Simulation summary

a-InGaZnO4 (cooling rate 270 K/ps), Zn atom (bonded to 4 O; 1.78 Å from the defect) at an O vacancy holding one H (charge +1; as H on metal; the missing O was bonded to 1 In and 2 Zn; nearest metals Zn at 1.8 Å, In at 2.2 Å, Zn at 2.3 Å, In at 2.8 Å and Ga at 3.1 Å) / HSE06 on r2SCAN geometries (remark: such values missed their lab check; a learned potential made the glass; includes a lasting rearrangement of the glass) / quadrupole coupling C_Q of ⁶⁷Zn -20.7 MHz